DFT results

PET-OMAD-S (machine-learned potential) gives WMo3P6SbAs (Cm) a volume of 15.5 Å³/atom.